{"formula": "tantalum incorporated on nickel sites at the Σ9 symmetric tilt GB (plane (221), rotation axis [1-10]) in CsCl-type NiAl", "case": "1.35 solute atoms per nm²", "xc": "RPBE", "remark": "not checked against measurements; a lower structure may exist", "segregation energy from the same sort of site in bulk NiAl (negative if bound) at the most stable site [eV]": -1.20}